Calculated properties

r2SCAN run on tetragonal Ti10RhSb5 (I422, no. 97) finished: nearest neighbours (Rh–Sb) = 2.63 Å, nearest neighbours (Ti–Ti) = 2.63 Å, nearest neighbours (Ti–Sb) = 2.75 Å, nearest neighbours (Ti–Rh) = 2.77 Å
r²SCAN+rVV10 run on monoclinic SiBrCl (Cc, no. 9) finished: nearest neighbours (Si–Cl) = 2.05 Å, nearest neighbours (Si–Br) = 2.21 Å
r2SCAN run on orthorhombic CaZn (Pnma, no. 62) finished: nearest neighbours (Zn–Zn) = 2.57 Å, nearest neighbours (Ca–Zn) = 3.08 Å
r2SCAN run on AgSb2As (P4mm) finished: nearest neighbours (Sb–As) = 2.65 Å, nearest neighbours (Ag–Sb) = 2.89 Å
r2SCAN run on MgHfCoRh (F-43m) finished: nearest neighbours (Hf–Co) = 2.71 Å, nearest neighbours (Mg–Co) = 2.71 Å, nearest neighbours (Mg–Rh) = 2.71 Å
r2SCAN run on monoclinic Na2Cd2PoO6 (C2/m, no. 12) finished: nearest neighbours (Po–O) = 2.06 Å, nearest neighbours (Cd–O) = 2.29 Å, nearest neighbours (Na–O) = 2.44 Å
r²SCAN+rVV10 run on orthorhombic Rb2K2P3 (Cmcm, no. 63) finished: nearest neighbours (P–P) = 2.18 Å, nearest neighbours (K–P) = 3.31 Å, nearest neighbours (Rb–P) = 3.43 Å
r2SCAN run on TiO2 (I4/mmm) finished: nearest neighbours (Ti–O) = 1.80 Å
r²SCAN+rVV10 run on hexagonal Nd3TiSb5 (P63/mcm, no. 193) finished: nearest neighbours (Ti–Sb) = 2.84 Å, nearest neighbours (Sb–Sb) = 3.10 Å, nearest neighbours (Nd–Sb) = 3.17 Å
r²SCAN+U run on cubic strontium nickel tungstate finished: nearest neighbours (W–O) = 1.91 Å, nearest neighbours (Ni–O) = 2.04 Å, nearest neighbours (Sr–O) = 2.79 Å
r²SCAN+rVV10 run on rhombohedral NaTaBr6 (R-3, no. 148) finished: nearest neighbours (Ta–Br) = 2.52 Å, nearest neighbours (Na–Br) = 2.94 Å
r²SCAN+rVV10 run on monoclinic ReF5 (rhenium(V) fluoride) (C2/c, no. 15) finished: nearest neighbours (Re–F) = 1.85 Å